crystal	symmetry	case	theory	result
rhombohedral Mo$_{3}$Co$_{3}$Al$_{2}$ intermetallic	R32	at 8 GPa	r2SCAN+rVV10	D(E) averaged from about 0.2 eV below to about 0.2 eV above E$_{F}$ 0.810 states/eV per atom
rhombohedral MgSn$_{4}$Se$_{5}$ (magnesium tin selenide)	R$\bar{3}$m	+1% biaxial strain in the (0001) plane	DFT (PBEsol)	D(E) averaged from about 0.2 eV below to about 0.2 eV above E$_{F}$ 0.024 states/eV per atom; strain energy 1.149 meV/atom; average in-plane normal stress (+ tensile, − compressive) 0.765 GPa
tetragonal MoCu$_{4}$ intermetallic	I4/m	on the lattice of MoNi4	HSE06 hybrid DFT	D(E) averaged from about 0.2 eV below to about 0.2 eV above E$_{F}$ 0.454 states/eV per atom
VWS2Te2	P3m1	on the lattice of NbWS2Te2	BEEF-vdW	D(E) averaged from about 0.2 eV below to about 0.2 eV above E$_{F}$ 0.381 states/eV per atom; spin polarization around the Fermi energy -51.48 %; max. atomic spin moment m$_{s}$ 0.857 μ_B
tetragonal TiNb$_{2}$N (titanium niobium nitride)	P4/nmm	-	HSE12s	D(E) averaged from about 0.2 eV below to about 0.2 eV above E$_{F}$ 0.508 states/eV per atom
orthorhombic CoNiB$_{2}$ (cobalt nickel boride)	Pmn2$_{1}$	-	HSE06 hybrid DFT	D(E) averaged from about 0.2 eV below to about 0.2 eV above E$_{F}$ 0.216 states/eV per atom
trigonal Y$_{2}$PdAl$_{6}$ intermetallic	P$\bar{3}$m1	-	optB88-vdW	D(E) averaged from about 0.2 eV below to about 0.2 eV above E$_{F}$ 0.470 states/eV per atom
LaAg2	I4/mmm	-	optB88-vdW	D(E) averaged from about 0.2 eV below to about 0.2 eV above E$_{F}$ 0.669 states/eV per atom; mean Fermi velocity ⟨v$_{F}$⟩ 4.629 10⁵ m/s
1T-GeTe$_{2}$	P$\bar{3}$m1	-	rVV10+SOC	D(E) averaged from about 0.2 eV below to about 0.2 eV above E$_{F}$ 0.632 states/eV per atom
trigonal LaAl$_{2}$Si$_{2}$ (lanthanum aluminum silicide)	P$\bar{3}$m1	+3% biaxial strain in the (0001) plane, other dimensions held	r2SCAN-L	D(E) averaged from about 0.2 eV below to about 0.2 eV above E$_{F}$ 0.385 states/eV per atom; strain energy 16.81 meV/atom; average in-plane normal stress (+ tensile, − compressive) 4.345 GPa
cubic HfPt$_{3}$ intermetallic	Pm$\bar{3}$m	on the lattice of VPt3	HSE06 hybrid DFT	D(E) averaged from about 0.2 eV below to about 0.2 eV above E$_{F}$ 0.041 states/eV per atom
hexagonal Ti$_{2}$Zn intermetallic	P6$_{3}$/mmc	-	DFT-LDA	D(E) averaged from about 0.2 eV below to about 0.2 eV above E$_{F}$ 1.651 states/eV per atom